First-principles data

hexagonal NaRbLa$_{2}$O$_{4}$ (P-6m2) by MACE-MPA-0 (machine-learned potential) -> formation energy from the elements -2.75 eV atom⁻¹